r2SCAN, with independent particles predicts that BaOs2P2 (I4/mmm) has an extinction coefficient k of the film at 248 nm of 1.33 and a thin-film refractive index (n) at λ = 248 nm of 2.36.
r2SCAN+U with the gap of HSE06, with independent particles gives MgNiO4Pd (P2/m) an extinction coefficient k of the film at 248 nm of 1.36 and a thin-film refractive index (n) at λ = 248 nm of 2.95.